Formula; Space group; Theory; Average nearest-neighbor distance at the 4-coordinate Ag site [Å]
Ag1 K1 O2 Zn1; C2/m; r2SCAN meta-GGA; 2.423
Ag2 Al1 Ga1 Te4; Pc; HSE06 hybrid DFT; 2.803